crystal	symmetry	functional	DOS(E_F) [per eV per atom]
Hf1 Nb1 Rh1 Ti1	P4mm	r²SCAN	1.05
Ca3Co2Sn7	Cmmm	r²SCAN	0.60